First-principles data

compound; case; theory; remark; Ti–Br bond length [Å]; r(Ti_ads–O_surf) [Å]; height above the topmost non-hydrogen atom of the adsorbate-free surface [Å]
hydroxylated (001) face of anatase-phase TiO2 bearing 4.7 terminal OH groups per square nanometer; "Ti atom (in Br2Ti; bonded to 2 Br, and to 2 O of the surface) of the adsorbed product of the step O-H* + O-TiBr3* → (O)2TiBr2* + HBr (earlier: TiBr4 binds at O-H and loses Br as HBr), coverage 0.78 per nm²"; r²SCAN+rVV10; "the real surface's full reconstruction is left out; the product may have lower forms"; 2.37; 1.76; 1.1